amorphous B45Si32Zr23 oxynitride with 20% N was studied in r2SCAN+rVV10 (remark: a learned potential made the glass), where its harmonic specific heat at 500 K equals 0.838 J/(g K) and its harmonic specific heat at 600 K equals 0.896 J/(g K).